Calculations on NbWS3Te (P3m1) (+1.5% biaxial strain in the (0001) plane) with PBE+D3(BJ) yield a volume of 19.5 Å³ per atom.
With PET-OMAD-S (machine-learned potential), we obtain for ScTaMo₂ (No. 10) (+2% biaxial strain in (001), no Poisson relaxation) an energy relative to the unstrained cell of 15.31 meV/atom and a mean in-plane stress, positive in tension of 6.977 GPa.
Calculations on Ir₃VO₆ (No. 146) with rev-vdW-DF2 yield a volume of 10.9 Å³ per atom.
With GGA-PBEsol, we obtain for Zn4Te3Se (Pm-3m) a formation energy of -0.20 eV per atom.